Computed values

SnSi4Ge2C [Pm] (under biaxial strain of +2% in the (001) plane) was studied in PBEsol, where its lowest optical phonon frequency at Γ (imaginary shown as negative) equals 55.16 cm-1. Within rVV10, CdGe2SeTe2 [P3m1] (remark: doubtful: the gap is so narrow that the bands may be inverted) is found to have a conduction-band effective mass of 0.17 mₑ. Within PBEsol+SOC, AuCuBaF6 [C2] (remark: doubtful: the run may have ended in a false, metastable or unconverged electronic or spin state) is found to have a maximum site-projected spin moment of 0.001 μ_B. CuNiZrSi2 [I-4m2] was studied in PBEsol, where its average volume per atom equals 13.7 Å³ per atom. Within HSE06, Nb2Hf2CN3 [Pmmm] (remark: doubtful: it includes the strain energy of another functional's geometry) is found to have a formation energy from the elements of -1.32 eV per atom. Within PBEsol+DMFT, InCrHf2 [Cmmm] is found to have a calculated band gap of 0.00 eV. Within MACE-MPA-0 (machine-learned potential), Na2PbBr4 [Cmmm] is found to have a B_0 of 12 GPa. barium selenite [P2_1/m] was studied in PBEsol, where its B_0 equals 50 GPa. KSePS [Cc] was studied in PET-OMat-S (machine-learned potential), where its average volume per atom equals 31.7 Å³ per atom. Within HSE06, AuKP2 [Cm] is found to have a calculated band gap of 0.79 eV. Within HSE06, ZnCu2GeSeS3 [Cm] is found to have a harmonic average of the effective mass of holes over crystal directions of 0.416 mₑ and a mixing enthalpy with respect to I-42m Cu2ZnGeSe4 and I-42m Cu2ZnGeS4 of 4.706 meV per atom. Within r2SCAN, ZnHgCd2Te3S [Pmm2] is found to have an average volume per atom of 30.7 Å³ per atom. BaNa2Y [P4/mmm] was studied in HSE06 (remark: doubtful: it relaxed to a cell whose proportions differ from the given one's by over 8%; without LO-TO splitting), where its maximum zone-center phonon frequency (no LO-TO splitting) equals 150 cm-1. Within SevenNet-l3i5 (machine-learned potential), SnAgMg6 [P4/mmm] is found to have an average volume per atom of 21.7 Å³ per atom. Within PBEsol, CuRu5W2 [Amm2] is found to have an average volume per atom of 13.6 Å³ per atom. YAlN2 [P3m1] was studied in r2SCAN (remark: without LO-TO splitting), where its maximum zone-center phonon frequency (no LO-TO splitting) equals 728 cm-1. Within HSE06, Ca5OSe4 [I-4m2] is found to have an average volume per atom of 29.9 Å³ per atom. GaCu2LaGe [I4mm] was studied in HSE06, where its density of states within about 0.2 eV of the Fermi energy equals 0.311 states/eV per atom. Ga2CuNiCo [P3m1] was studied in PET-OMat-S (machine-learned potential), where its average volume per atom equals 13.5 Å³ per atom. When Al0.2Ga0.8As (alloy, F-43m) is measured, the band gap is 1.7 eV (film, host layers of quantum well solar cell). AlGa4As5 [I-4] was studied in mBJ, where its calculated band gap equals 1.75 eV. ZrSn2S2Se4 [P3m1] (+2.4% uniaxial strain along [0001]) was studied in MACE-MPA-0+D3(BJ) (machine-learned potential), where its average volume per atom equals 24.9 Å³ per atom. arsenic mononitride [C2/m] was studied in rev-vdW-DF2, where its average volume per atom equals 23.7 Å³ per atom. Sc2Te [I4/mmm] was studied in optB86b-vdW, where its average volume per atom equals 22.3 Å³ per atom. Within PBEsol, Al2ScN3 [I-4m2] is found to have an average volume per atom of 11.7 Å³ per atom.